Q: What does vdW-DF-C09 give for PbSnO2 (P4/nmm)?
A: The elastic constant C13 is 17.57 GPa, the elastic constant C33 is 26.50 GPa, the elastic constant C44 is 20.24 GPa and the ν_VRH is 0.284.